DFT results

Crystal & Space group & Functional & Remark & Energy of mixing from WO3 and MoO3 in the P6/mmm structure [meV/atom] \\
\hline
WMo2O9 & Cmmm & MACE-MPA-0 (machine-learned potential) & doubtful: the cell and its end members may not have kept one structure & -1.956 \\